Calculated properties

When the Va_C–Al_C center in diamond (carbon) (charge -2, spin 1/2, about C2h symmetry, nucleus: C with 3 C at 1.50 to 1.52 Å and 1 Al at 2.02 Å, with the most spin, mean of 4 alike) is calculated with HSE06, the A_iso(¹³C) is 80.2 MHz, the axial component b of the carbon-13 hyperfine tensor (A∥ = a + 2b) is 21.0 MHz, the Voronoi atomic spin population ρ is 0.183 electrons, the atomic s spin population ρs (PAW sphere) is 0.014 electrons and the Np↑ − Np↓ in the atom's PAW sphere is 0.115 electrons.
We ran DD-PBE0 on HSE06 geometries on Ir on Si's site in 3C-SiC in F-43m (3C polytype, charge 0, spin 1/2, about Cs symmetry, nucleus: C with 3 Si at 1.87 to 1.91 Å and 1 Ir at 1.99 Å, 1.99 Å from the atom with the most spin, mean of 2 alike) (remark: probably depends on the cell's size) and found that its A_iso(¹³C) is -0.94 MHz, its axial component b of the carbon-13 hyperfine tensor (A∥ = a + 2b) is 4.56 MHz and its Voronoi atomic spin population ρ is 0.048 electrons.